Calculations on substitutional zirconium on the gallium site (Zr(Ga)) in β-gallium sesquioxide (octahedrally coordinated Ga site, q = +1) with r2SCAN yield an interatomic distance r between Zr and its 5th–6th closest O atoms of 2.19 Å and a radial spring constant between zirconium and the 5th to 6th closest oxygen atoms of 3.5 eV/Å².
Calculations on substitutional zirconium on the indium site (Zr(In)) in IGZO (ZnInGaO4) in R3m (ordered cell, defect charge +1) with PBEsol (remark: its small supercell probably lowers the symmetry) yield a Zr-O bond length (3 nearest O atoms) of 2.10 Å, a longitudinal force constant Φ_L(Zr–O) for the 3 O atoms nearest to Zr of 6.1 eV/Å², an interatomic distance r between Zr and its 4th–6th closest O atoms of 2.19 Å, a radial spring constant between zirconium and the 4th to 6th closest oxygen atoms of 2.2 eV/Å², a Zr–O distance (7th nearest O atom) of 2.54 Å and a bond-stretching force constant k between Zr and its 7th closest O atom of -1.8 eV/Å².